MgVBO₄ (space group Cmcm) by r2SCAN+U → compression modulus 211 GPa
CH₄N₅Cl (space group Cc) by r2SCAN+rVV10 → compression modulus 16 GPa
MnIrO₄ (space group I4₁md) by r2SCAN+U → compression modulus 184 GPa
ScMo₆S₈ (space group P1) by DFT-r2SCAN → compression modulus 84 GPa
Mg2ZrRh4Ga (space group P4/mmm) by DFT-r2SCAN → compression modulus 167 GPa
Y₃Rh₂Ir₇ (space group R3̄m) by DFT-r2SCAN → compression modulus 221 GPa
Nb3CrB7 (space group Cmcm) by DFT-r2SCAN → compression modulus 284 GPa
FeGa₂S₄ (space group I4̄) by DFT-r2SCAN → compression modulus 48 GPa
TmNiB4 (space group Pbam) by DFT-r2SCAN → compression modulus 212 GPa
Rb₃Mo₂Cl₉ (space group P6₃/mmc) by r2SCAN+U+rVV10 → compression modulus 18 GPa
CaV₄O₄(PO₄)₄ (space group P1̄) by r2SCAN+U → compression modulus 113 GPa
Sc₂RhSi₃ (space group P6₃/mmc) by DFT-r2SCAN → compression modulus 124 GPa
Fe₂TeSe₃ (space group Pm) by DFT-r2SCAN → compression modulus 57 GPa
Cs₃Rb₂TlBr₆ (space group C2/m) by r2SCAN+rVV10 → compression modulus 16 GPa
La₅Y₂In (space group Fmm2) by DFT-r2SCAN → compression modulus 34 GPa
LaPtInGa2 (space group P4/nmm) by DFT-r2SCAN → compression modulus 90 GPa